a-InGaZnO (In:Ga:Zn = 1:1:2), Ga atom (bonded to 4 O; 3.67 Å from the defect) at interstitial H (charge -1; as H on metal; nearest metals Zn at 1.8 Å, Zn at 1.8 Å, Zn at 2.5 Å, Zn at 2.7 Å and In at 3.0 Å); HSE06 on r2SCAN geometries (remark: such values missed their lab check; a learned potential made the glass; usually not the lowest form at this charge); ⁷¹Ga quadrupole coupling C_Q (eQV_zz/h): 16.6 MHz
amorphous gallium-zinc oxide (2:1 Ga:Zn), O atom (bonded to 3 Ga; to 3 Ga and 1 Zn without the defect; 3.49 Å from the defect) at an O vacancy (charge 0; the missing O was bonded to 3 Ga; nearest metals Ga at 1.6 Å, Ga at 1.7 Å, Zn at 3.4 Å, Zn at 3.4 Å and Ga at 3.5 Å); LAK on r2SCAN geometries (remark: such values missed their lab check; a learned potential made the glass; includes a lasting rearrangement of the glass); C_Q(¹⁷O): 4.37 MHz
elementary step RhCl(PF₃)₂* → RhCl(PF₃)* + PF₃* on Rh(211) at an B precoverage of 11.2 nm⁻², surface cell area 1.78 nm²; RPBE//rev-vdW-DF2 (remark: the surface itself rearranges; a bond is so stretched that an adsorbate may be little more than its pieces; it may split as it lands); energy barrier for the surface reaction from the adsorbed initial state: 0.11 eV
the aqueous cleavage of the Si-O bond of Si(OH)2-O in the ring Si(OH)2O(SiH2O)4 (a cluster model of SiO2) by HF with HCl, 3 further explicit waters, etchant at 1 mol/L, its parts already together, an alternative to the lowest path found, associative path; PBE0-D3(BJ)/SMD//B3LYP-D4 (remark: this method missed its lab check); overall free-energy barrier ΔG‡ (25 °C, largest climb from the reactants or any earlier minimum): 64.9 kJ mol⁻¹
zinc-blende ZnS in F-43m, Ti on Zn's site, in its lowest form at each charge; DFT (r2SCAN) (remark: not checked against measurements); (+1/0) donor level above the valence band: 1.50 eV; linear pressure coefficient of ε(+1/0) − E_VBM: -8 meV/GPa; rate of change with pressure of EC − ET for the (+1/0) level: 67 meV/GPa
amorphous indium-zinc oxide (1:2 In:Zn), In atom (bonded to 6 O; 2.85 Å from the defect) at interstitial H (charge -1; as a hydroxyl; nearest metals In at 2.5 Å, In at 2.6 Å, In at 2.8 Å, In at 2.9 Å and In at 3.3 Å); DFT (r2SCAN) (remark: such values missed their lab check, which had only other elements; a learned potential made the glass; metals trap two of the electrons, and in HSE06 such forms are almost never as stable as charge +1; includes a lasting rearrangement of the glass); ¹¹⁵In NQCC (C_Q): -148 MHz; EFG asymmetry parameter η: 0.76
H interstitial at SiO2/polar GaN interfaces, depth 1.8 Å in a-SiO2 from interface 1 (Ga-face GaN (0001) against SiO2), coordinated by 1 O at q = +1, by 1 Si at q = -1, EF = E_VBM(GaN), H2-molecule reference; DFT (r2SCAN) (remark: one site in one model; includes a wider rearrangement of the stack; not checked against measurements); formation energy (q = -1): 2.59 eV
hydroxylated α-quartz SiO2(0001) surface with a geminal silanol density of 9.7 OH/nm², etch step (*O)SiF3 + HF(g) + HF(g) → *OH + HF(g) + SiF4(g) (HF breaking the last Si-O back bond, with a second HF as the proton's relay; once the site has reacted with 1 HF), 1.44 nm² surface cell; r2SCAN+rVV10 (remark: other bonds change too); ΔZPE of reaction (separated reactants → separated products): 0.08 eV
fluorinated monoclinic ZrO2(-111), with 18.0 F per nm², reaction ZrI3* + F* → Zr vacancy + ZrFI3(g) at a top Zr atom (originally bonded to 6 F; already out on the surface, 6.4 Å from its lattice site), in a rebuilt form of the surface, 1.33 nm² cell; HSE06-D3(BJ)//r2SCAN+rVV10 (remark: not checked against measurements; the surface has many rebuilt forms, and lower ones may exist; the surface is metastable, as it has a lower form); etch product desorption energy: 2.57 eV
adsorbed Al(CH3)2Cl on θ-CuAl2(101) with mixed Al/Cu termination; detailed balance with unit sticking on optB88-vdW//rev-vdW-DF2 (remark: the same calculation in rev-vdW-DF2 missed its lab check on binding energies); log10 of the rate constant for desorption in s⁻¹ at 200 °C: 3.8; log10 of the rate constant for desorption in s⁻¹ at 300 °C: 6.0; log10 of the rate constant for desorption in s⁻¹ at 400 °C: 7.6
Ru48Ta12C40 (amorphous), melted and then quenched; DFT (PBEsol) (remark: some light atoms bonded to each other; a learned potential made the glass); minimum Ta–Ta pair distance r_min: 2.90 angstrom; minimum Ta–C nearest-neighbour separation: 2.07 angstrom; minimum Ta–Ru nearest-neighbour separation: 2.50 angstrom; minimum C–C pair distance r_min: 1.37 angstrom; minimum C–Ru nearest-neighbour separation: 1.92 angstrom; minimum Ru–Ru pair distance r_min: 2.39 angstrom
single rhodium atom in place of Si in the top plane of the Mo/Si-terminated tetragonal MoSi2 (110) surface; BEEF-vdW on rescaled rev-vdW-DF2 geometries (remark: the same calculation in rev-vdW-DF2 missed its lab check on pure metals); Rh_Si defect formation energy with chemical potentials from solid Rh and solid Si: -0.45 eV; segregation energy E_seg with respect to the same type of site at a depth of 4.5 Å (negative if this site is favoured): -2.97 eV
monoclinic ZrO2 in P21/c, Mn on Zr's site, net spin 3 μB at charge 0 and 4 μB at charge -1; HISS (remark: such barriers missed their lab check, and real ones can be far lower); Marcus electron-capture barrier, q = 0: 1.25 eV
a-InGaZnO (In:Ga:Zn = 1:3:2), Ga atom (bonded to 4 O; 3.47 Å from the defect) at interstitial H (charge +1; as a hydroxyl; nearest metals Zn at 2.5 Å, Zn at 2.5 Å, In at 2.6 Å, In at 2.7 Å and In at 2.8 Å); DFT (r2SCAN) (remark: such values missed their lab check; a learned potential made the glass); ⁷¹Ga quadrupole coupling C_Q (eQV_zz/h): 11.1 MHz; EFG asymmetry parameter η: 0.42
the aqueous cleavage of the Si-P bond of SiF3-PH2 (a cluster model of phosphorus-doped silicon) by HF2⁻, 3 further explicit waters, etchant at 1 mol/L, an alternative to the lowest path found, associative path; ωB97M-V/SMD//B3LYP-D4 (remark: this method missed its lab check; rough, as a constrained structure stands in for a saddle); overall free-energy barrier ΔG‡ (25 °C, largest climb from the reactants or any earlier minimum): 51.5 kJ mol⁻¹
amorphous indium-zinc oxide (1:1 In:Zn), O atom (neighbours Zn at 1.84 Å (which has 4 O), Zn at 1.90 Å (4 O), In at 2.09 Å (5 O)), quenched, defect-free, sample ID 5, 1 eV broadening applied, energy calibrant: measured ZnO peak; r2SCAN with half a core hole (remark: not checked against measurements; a learned potential made the glass); O K-edge absorption cross section at the 1st of 3 peaks: 0.83 Mb; O K-edge absorption cross section at the 2nd of 3 peaks: 0.97 Mb; oxygen K-edge X-ray absorption cross section at peak 3 of 3: 0.69 Mb
wurtzite ZnO(0001) fluorinated with 5.6 bridging F nm⁻², etch step *ZnF2 + HF(g) → *ZnF2-F + H (on 1 O), where F is shared with Zn and Zn (HF splitting its H-F bond), 1.08 nm² surface cell; r2SCAN+rVV10 (remark: the polar slab has an unscreened field); equilibrium length of the product's new Zn-F bond: 2.03 angstrom
Si(100)-(2×1), with one H on each dimer atom, after adding 2.5 HCl per nm², one impact of a neutral 25 eV Ar atom, incident along the normal, on a line that passes 0.89 Å from H 0.8 Å below the top and 0.40 Å from Si 2.1 Å below the top, slab at 0 K, depths below the host's highest atom, negative above it; r2SCAN molecular dynamics (remark: one trajectory, not a mean); increase in potential energy at t = 1.2 fs: -0.01 eV; increase in potential energy at t = 7.1 fs: 0.11 eV; increase in potential energy at t = 13.1 fs: 0.87 eV; increase in potential energy at t = 19 fs: 2.32 eV; increase in potential energy at t = 25.6 fs: 6.29 eV; increase in potential energy at t = 31.2 fs: 11.70 eV
surface reaction Ta(CH3)3Cl2_ad → Ta(CH3)3Cl_ad + Cl_ad on Al-terminated Al3Ta(110) in the presence of 17.9 coadsorbed Ta per nm², surface cell area 1.4 nm²; harmonic transition-state theory on rev-vdW-DF2 (remark: this method missed its lab check on clean surfaces' barriers; it may split as it lands; may be too fast, as any rise to the separated fragments isn't counted); 200 °C forward rate constant, log10(k/s⁻¹): 9.8; 300 °C forward rate constant, log10(k/s⁻¹): 10.3; 400 °C forward rate constant, log10(k/s⁻¹): 10.6
initially unpassivated gold (111) surface with chlorine adsorbed to an areal density of 20.6 atoms/nm², reaction 1/2 Cl2(g) → Cl(surface), 0.87 nm² surface cell; r2SCAN+rVV10 (remark: this method missed its lab check; a lower structure may exist; a rebuilt layer, which a real surface needn't reach); average reaction energy from zero to this coverage: -0.75 eV; coverage-averaged reaction energy, 13.7 nm⁻² → this coverage: -0.48 eV
Mo in Im-3m, #229, Ir_Mo defect; optB86b-vdW on r2SCAN geometries (remark: not checked against measurements); dissolution energy of Ir, referenced to bulk Ir: 0.28 eV
third transition state (TS3) in the mechanism by which HF breaks the Si–Ge bond of Si(GeH3)(OH)F-GeH3 (a cluster representing SiGe) in water, 3 further explicit waters, etchant at 1 mol/L, associative path; at this point: 2 H transfers; ωB97M-V/SMD//B3LYP-D4; IAO partial charge of the central Si: 1.64 e; leaving-germanium IAO charge: -0.19 e
aqueous-phase reaction [Zr(OH)2(H2O)6]²⁺ + C2H4O2 → [Zr(C2H3O2)(OH)(H2O)5]²⁺ + 2 H2O, ligand, in any protonation state: acetate; r2SCAN-D4/SMD//B3LYP-D4 with 12 explicit outer waters (remark: not checked against measurements, and ωB97M-V/SMD's mean absolute error on binding constants is 2.5 log units); log K at 25 °C: 3.2
self-trapped holes (a peroxide at charge +2) in amorphous Ga-Zn oxide (Ga:Zn = 5:1), average of sites at the valence band top, EF set to the conduction band minimum, perfect film as the energy zero; HSE06 (relaxed in HSE06) (remark: a learned potential made the glass; not checked against measurements, and a related check on crystals missed); defect formation energy, q = +2: 5.14 eV; defect formation energy, q = +1: 2.86 eV
the reaction Hf(CH3O)(MeCp)2(CH3)* → Hf(CH3O)(MeCp)(CH3)* + (MeCp)* on Si-terminated HfSi(210) (axes b < c < a); harmonic transition-state theory on rev-vdW-DF2 (remark: this method missed its lab check on barriers; DFT didn't follow the whole path); 200 °C forward rate constant, log10(k/s⁻¹): 5.1; 300 °C forward rate constant, log10(k/s⁻¹): 6.8; 400 °C forward rate constant, log10(k/s⁻¹): 7.9; log10 kb (s⁻¹ per site, unit coverages) at 300 °C: -5.8; log10 of the reactive sticking coefficient at 300 °C: 0.0
reaction Ru(cymene)(tmm)* → Ru(cyclo[C(C(CH3)2)CHCHC(CH3)CHCH])(tmm)* + H* on Ru(0001) precovered with 7.5 NH per nm², 1.59 nm² cell, cymene: p-cymene, tmm: trimethylenemethane; r2SCAN+rVV10//rev-vdW-DF2 (remark: the same calculation in rev-vdW-DF2 missed its lab check on clean surfaces' barriers; the layer has a lower arrangement that the search missed; any barrier to entering the layer is left out); apparent activation barrier, referenced to the gas-phase reactant: -0.49 eV
a-InGaZnO (In:Ga:Zn = 3:2:1), O atom (neighbours In at 2.04 Å (which has 5 O), In at 2.07 Å (4 O), In at 2.25 Å (4 O); 3.54 Å from the defect) at an O vacancy (charge 0; the missing O was bonded to 2 In and 1 Ga; nearest metals In at 1.8 Å, In at 2.3 Å, Ga at 2.6 Å, Ga at 3.0 Å and Ga at 3.3 Å), 1 eV broadening, energies calibrated against the measured ZnO peak; r2SCAN with half a core hole (remark: not checked against measurements; a learned potential made the glass; it may ionize in a larger cell); O K-edge absorption cross section at the 1st of 4 peaks: 0.82 Mb; O K-edge absorption cross section at the 2nd of 4 peaks: 0.93 Mb; oxygen K-edge X-ray absorption cross section at peak 3 of 4: 0.44 Mb; O K-edge XAS peak cross-section (peak 4 of 4): 0.47 Mb
gaseous In(OEt), name: ethoxoindium; binary-encounter-Bethe (BEB) theory on G0W0 levels//ωB97X-D3(BJ) (remark: this method missed its lab check); maximum total electron ionization cross section σ_max: 12.5 Å²
α-Al2O3 in R-3c, #167, Ca_Al-La_Al complex, charge 0, spin 1/2, about C1 symmetry, nucleus: Al with 6 O at 1.80 to 1.99 Å, 1.96 Å from the atom with the most spin; DD-PBE0 on HSE06 geometries (remark: the isotropic part lacks core polarization); isotropic component of the aluminum-27 hyperfine interaction: -16.8 MHz; axial part b of the aluminum-27 hyperfine interaction (A∥ = A_iso + 2b): 0.49 MHz
CH3-precovered (2.5 nm⁻²), Al-terminated RuAl(100) with adsorbed RuH2(PF3)4, surface cell area 1.61 nm²; rev-vdW-DF2 (remark: an adsorbed state may be short-lived); longest intra-adsorbate Ru-P bond length: 2.27 angstrom; longest intra-adsorbate F-P bond length: 1.58 angstrom; longest intra-adsorbate Ru-H bond length: 1.70 angstrom
a single Ru adatom on monolayer MoTe2, unreacted with the surface; rev-vdW-DF2 (remark: the same calculation in r2SCAN+rVV10 missed its lab check; an atom lies within the surface); Eb = E_slab + E_atom − E_slab+atom: 4.55 eV
the gas-phase protolysis NbCl2F3 + HCl → NbCl3F2 + HF; CCSD(T)//ωB97X-D3(BJ) (remark: the same calculation in ωB97M-V missed its lab check on transition metals' reaction enthalpies); ΔHr(T = 298 K): 21.7 kJ mol⁻¹